First-principles data

rev-vdW-DF2 gives the dissociation of adsorbed HCOOH into HCOO* and H* on Ir(211) bearing 1.6 hexafluoroacetylacetonate per nm² (1.82 nm² cell, hfac: hexafluoroacetylacetonate) (remark: not checked against measurements) a reaction energy with each species adsorbed separately of -0.85 eV.
RPBE//rev-vdW-DF2 gives the elementary step Mo(CH2CHCHCH2)3* + O* → Mo(CH2CHCHCH2)2* + CH2CHCH(CH2)O* on Mo(110) (remark: this method puts whole depositions too far uphill) a reaction energy with each species adsorbed separately of 1.38 eV.